{"formula": "PbBF4Br", "sg": "#12", "xc": "r²SCAN + SOC", "spin-orbit-induced spin splitting in the valence band [meV]": 0.00, "α (VB spin splitting) [eV Å]": 0.00, "CB spin splitting [meV]": 0.00, "coefficient α of the linear-in-k spin splitting in the conduction band [eV Å]": 0.00}
{"formula": "RbC4O2N2H3S", "sg": "#12", "xc": "r²SCAN + SOC", "spin-orbit-induced spin splitting in the valence band [meV]": 0.00, "α (VB spin splitting) [eV Å]": 0.00, "CB spin splitting [meV]": 0.00, "coefficient α of the linear-in-k spin splitting in the conduction band [eV Å]": 0.00}
{"formula": "LaS2Br2", "sg": "#12", "xc": "r²SCAN + SOC", "spin-orbit-induced spin splitting in the valence band [meV]": 0.00, "α (VB spin splitting) [eV Å]": 0.00, "CB spin splitting [meV]": 0.00, "coefficient α of the linear-in-k spin splitting in the conduction band [eV Å]": 0.00}
{"formula": "At2Cl", "sg": "#5", "xc": "r²SCAN + SOC", "spin-orbit-induced spin splitting in the valence band [meV]": 88, "CB spin splitting [meV]": 210}
{"formula": "GaK3H6", "sg": "#36", "xc": "r²SCAN + SOC", "spin-orbit-induced spin splitting in the valence band [meV]": 0.00, "CB spin splitting [meV]": 0.00}
{"formula": "CdK6Te4", "sg": "#186", "xc": "r²SCAN + SOC", "spin-orbit-induced spin splitting in the valence band [meV]": 8, "α (VB spin splitting) [eV Å]": 0.14, "CB spin splitting [meV]": 0.00}
{"formula": "PtTl2Na2O6", "sg": "#12", "xc": "r²SCAN + SOC", "spin-orbit-induced spin splitting in the valence band [meV]": 0.00, "α (VB spin splitting) [eV Å]": 0.00, "CB spin splitting [meV]": 0.00, "coefficient α of the linear-in-k spin splitting in the conduction band [eV Å]": 0.00}
{"formula": "C7H8BBrO3", "sg": "P-1", "xc": "r²SCAN + SOC", "spin-orbit-induced spin splitting in the valence band [meV]": 0.00, "α (VB spin splitting) [eV Å]": 0.00, "CB spin splitting [meV]": 0.00, "coefficient α of the linear-in-k spin splitting in the conduction band [eV Å]": 0.00}
{"formula": "YRbCs2Br6", "sg": "#14", "xc": "r²SCAN + SOC", "spin-orbit-induced spin splitting in the valence band [meV]": 0.00, "α (VB spin splitting) [eV Å]": 0.00, "CB spin splitting [meV]": 0.00, "coefficient α of the linear-in-k spin splitting in the conduction band [eV Å]": 0.00}
{"formula": "Ca4Sb6O19", "sg": "I23", "xc": "r²SCAN + SOC", "spin-orbit-induced spin splitting in the valence band [meV]": 0.00, "CB spin splitting [meV]": 0.00}
{"formula": "PbTlCsF6", "sg": "#149", "xc": "r²SCAN + SOC", "spin-orbit-induced spin splitting in the valence band [meV]": 1, "CB spin splitting [meV]": 88}
{"formula": "PtSiP", "sg": "#61", "xc": "r²SCAN + SOC", "spin-orbit-induced spin splitting in the valence band [meV]": 0.00, "α (VB spin splitting) [eV Å]": 0.00, "CB spin splitting [meV]": 0.00, "coefficient α of the linear-in-k spin splitting in the conduction band [eV Å]": 0.00}